Computed values

HSE06 on r2SCAN geometries gives an H atom (neighbours In at 1.82 Å (which has 4 O), Zn at 2.17 Å (4 O), In at 2.42 Å (5 O); nearest O at 2.40 and 2.55 Å) at an O vacancy with one H 2.4 Å away (charge -1; as H on metal; the missing O was bonded to 1 In and 2 Zn; the metals nearest to the vacant site are Zn at 1.5 Å, Zn at 1.6 Å, In at 2.4 Å, Zn at 2.8 Å and Zn at 2.9 Å) in amorphous phase of In-Ga-Zn-O with 5:1:6 cation stoichiometry (remark: such values missed their lab check, which had only other elements; a learned potential made the glass; it may ionize in a larger cell; metals trap two of the electrons, and in HSE06 such forms are almost never as stable as charge +1) a C_Q(²H) of 0.040 MHz and an EFG asymmetry parameter η of 0.02.
When TiN (Fm-3m) is measured, the work function is 3.75 eV. PBEsol gives the (243) facet of TiN (Fm-3m, #225) (stepped surface vicinal to Ti-ended (111), unreconstructed, PBEsol ground-state edge termination at mid-range μ, 3-fold coordinated Ti as least-coordinated atom, 1 more N atom per period than bulk and terraces) (remark: not checked against measurements) an electron work function of 4.00 eV.
HSE06 predicts that a C-on-Al substitution paired with a Ge-on-Al substitution in α-Al2O3 (R-3c, #167) (charge -1, spin 1/2, about C3 symmetry, nucleus: O with 4 Al at 1.89 to 2.00 Å, 2.67 Å from the atom with the most spin, mean of 3 alike) (remark: this charge is never the stable one) has a ¹⁷O A-tensor eigenvalue of smallest magnitude of -30.1 MHz, an intermediate-magnitude principal value of the ¹⁷O hyperfine tensor of -30.2 MHz, a largest-magnitude principal value of the ¹⁷O hyperfine tensor of -49.4 MHz and a core contribution to the ¹⁷O Fermi contact term of 4.48 MHz.
r2SCAN ΔSCF gives As on N's site next to interstitial Li in wurtzite GaN (P63mc) (charge +1, atom: Ga with 3 N at 1.89 to 1.99 Å, 1 As at 2.28 Å and 1 Li at 2.36 Å, 2.3 Å from the defect) (remark: such values missed their lab check, which had only other elements) a ΔEB(Ga 2p) relative to the perfect crystal of 0.50 eV, an initial-state Ga 2p binding-energy shift with respect to the pristine crystal of 0.79 eV and a core-hole screening component of the gallium 2p XPS chemical shift vs. the defect-free crystal of -0.29 eV.
rev-vdW-DF2 gives the reaction 8/3 Ni2Al3(s) + NiCp(NO)(g) → 1/3 Al2O3(s) + 19/3 NiAl(s) + AlN(s) + 15/4 C(s) + 5/4 CH4(g) (remark: this method missed its lab check, putting depositions too far uphill) a reaction energy (electronic) of -10.68 eV, a Gibbs free energy of reaction at 200 °C and 1 bar partial pressure of each gas of -10.54 eV, a Gibbs free energy of reaction at 300 °C and 1 bar partial pressure of each gas of -10.51 eV and a Gibbs free energy of reaction at 400 °C and 1 bar partial pressure of each gas of -10.47 eV.
r²SCAN gives a Zn atom (bonded to 4 O at 1.89 to 1.96 Å) in amorphous phase of In-Ga-Zn-O with 10:1:1 cation stoichiometry (defect-free, melt-quenched sample 6) (remark: such values missed their lab check; a learned potential made the glass; the sign means little, as η is near 1) a ⁶⁷Zn quadrupole coupling C_Q (eQV_zz/h) of 20.0 MHz and an EFG asymmetry parameter η of 0.95.
r²SCAN gives an O atom (neighbours Zn at 1.94 Å (which has 4 O), Zn at 1.95 Å (4 O), Zn at 2.09 Å (5 O), In at 2.15 Å (5 O)) in amorphous In-Zn oxide (In:Zn = 1:5) (defect-free, quenched sample 4) (remark: not checked against measurements; a learned potential made the glass) an initial-state O 1s binding energy relative to the average for oxygen in the defect-free film of -0.13 eV.
r2SCAN+rVV10 on rescaled rev-vdW-DF2 geometries gives near-surface diffusion of B deeper into Co/Si-terminated CoSi2(110) (1.2 B atoms/nm², from the lowest-energy site within 2.15 Å below the surface to the lowest-energy site at a depth of 2.15–4.3 Å) (remark: not checked against measurements; a host atom moved far off its site; a lower route may have been missed; the saddle leads to a state with a displaced host atom) an overall barrier height excluding zero-point energy of 1.75 eV.
optB88-vdW on rev-vdW-DF2 geometries predicts that an ordered monolayer of the silanetriol C6H8O3Si (O-H* + R-Si(OH)3 → O-Si(OH)2R* + H2O, R = phenyl) on hydroxylated (-111) surface of monoclinic ZrO2, with 4.5 bridging OH per square nanometre (remark: not checked against measurements; the silanes aren't cross-linked; a small difference, which magnifies errors; at one density or more, includes a rearrangement of the surface; at one density or more, protons moved, so the layer isn't quite the equation's product) has an energy change per molecule added on taking the packing density from 2.25 to 4.51 per nm² (negative if energy is released) of -1.2 eV.
HSE06 gives Mg on In's site next to P on In's site in zinc-blende InP (F-43m) (charge 0, spin 1/2, about C1 symmetry, nucleus: In with 4 P at 2.54 to 2.61 Å, 6.46 Å from the atom with the most spin) (remark: the isotropic part lacks core polarization) an A_iso(¹¹⁵In) of 135 MHz and an anisotropic ¹¹⁵In hyperfine interaction constant b (A∥ = a + 2b) of 6.80 MHz.
r2SCAN ΔSCF on r2SCAN+rVV10 geometries predicts that a C atom (bonded to 3 H and N; one of 6 alike) of intact adsorbed SiH(NMe2)3 on HfO2(-111) (monoclinic, fluorinated, F coverage 18.3 nm⁻²) (coverage = 0.76/nm2) (remark: its lab check passed, but had no case like this; the surface is metastable, as it has a lower form; a bond of the surface opens) has a binding energy Eb of the carbon 1s level with respect to the vacuum level of the surface without adsorbates (calibrated to one measured line) of 293.08 eV.
B2GP-PLYP-D3(BJ)//ωB97X-D3(BJ) gives the gas-phase dissociative ionization e⁻ + Nb(O)HEt2 → Nb(O)HEt⁺ + C2H5 + 2 e⁻ (remark: not checked against measurements) a 0 K thermochemical threshold energy of 9.89 eV.